Calculated properties

gaseous GaMe2(StBu), name: (tert-butanethiolato)dimethylgallium
functional: PBE0-D3(BJ)//ωB97X-D3(BJ)
remark: not checked against measurements
VIE: 8.49 eV
adiabatic ionization potential: 7.95 eV
EA (adiabatic): 0.20 eV
VDE of the anion: 1.24 eV